Simulation summary

r2SCAN+rVV10 predicts that MgScSbO$_5$ [P$\bar{1}$, no. 2] has a volume of 11.3 Å³ per atom.